Simulation summary

Within r2SCAN+rVV10, isopropoxodimethylaluminium adsorbed on a full inhibitor layer of bis(dimethylamino)dimethylsilane (bound by SiMe2(NMe2)2 → SiC6H17N2* + ½ H2; 1.9 per nm²), less one molecule per cell, on bare Ru(0001) surface (in-plane cell area 1.57 nm²) (remark: not checked against measurements) is found to have a non-dissociative adsorption energy (negative if bound) of -2.37 eV.

An inhibitor layer of tris(dimethylamino)(methyl)silane (bound by SiMe(NMe2)3 + H* → SiC5H15N2* + C2H7N) on amorphous HfO<sub>2</sub> with 6.7 OH per 100 Å² of surface (supercell area 1.19 nm², surface density 0.8 molecules per nm²) was studied in r2SCAN+rVV10 (remark: one patch of a glass that a learned potential made; this layer may not form), where its vdW surface coverage fraction equals 0.39, its largest pinhole diameter equals 7.4 Å and its average layer height above the surface, taken at the molecules' uppermost atoms equals 4.1 Å.

atomic I adsorbed on Si-terminated TiSi(210) (axes b < c < a) was studied in detailed balance with unit sticking on rev-vdW-DF2 (remark: this method missed its lab check on binding energies), where its lg(k<sub>des</sub>/s⁻¹) at T = 200 °C equals -14.7, its lg(k<sub>des</sub>/s⁻¹) at T = 300 °C equals -9.7 and its lg(k<sub>des</sub>/s⁻¹) at T = 400 °C equals -6.2.

Within B2GP-PLYP-D3(BJ)//ωB97X-D3(BJ), the gas-phase dissociative ionization e⁻ + SiCl2(OtBu) → SiCl2⁺ + OtBu + 2 e⁻ (remark: not checked against measurements) is found to have a thermochemical threshold at 0 K of 12.73 eV.